At the PBEsol level, orthorhombic MnCoNi₂ [Pmmm, no. 47] (-3.6% uniaxial deformation along [100], cell otherwise fixed) shows an average nearest-neighbor distance ⟨d_NN⟩ of 2.373 angstrom, a shortest Co–neighbor distance in the first coordination shell of 2.373 angstrom and a longest Co bond length in the first coordination shell of 2.470 angstrom.